{"formula": "decomposition Mo(CO)3* → Mo(CO)2* + CO* on MoSi2(110) (tetragonal, Mo/Si-terminated)", "xc": "RPBE//rev-vdW-DF2", "remark": "this method puts whole depositions too far uphill", "reaction energy (each species adsorbed separately) [eV]": -0.49}
{"formula": "reaction H2* → 2 H* on Al-terminated γ-TiAl(110) precovered with 10.2 CH3 per nm²", "case": "simulation cell of 1.37 nm² in the surface plane", "xc": "optB88-vdW//rev-vdW-DF2", "remark": "not checked against measurements; the surface itself rearranges; the layer rearranges into a lower form than its reference; the layer has a lower arrangement that the search missed; may include a further rebuilding of the surface", "reaction energy (each species adsorbed separately) [eV]": -1.43}
{"formula": "Langmuir–Hinshelwood step ZrCpCl3* + AlH3* → ZrCpCl2* + AlH3Cl* on D0_23-type ZrAl3(110) with Al termination", "xc": "r2SCAN+rVV10//rev-vdW-DF2", "remark": "this method puts whole depositions too far uphill", "reaction energy (each species adsorbed separately) [eV]": -0.18}
{"formula": "the reaction AlH2Cl* → AlHCl* + H* on Al-terminated NiAl(100)", "xc": "rev-vdW-DF2", "remark": "this method puts whole depositions too far uphill", "reaction energy (each species adsorbed separately) [eV]": -0.15}